DFT results

Formula	Symmetry	Method	Remark	Density of states within about 0.2 eV of the Fermi level [states/eV per atom]
ordered Ba0.5Ca0.5NbO3	P4/mmm, no. 123	WC	doubtful	0.250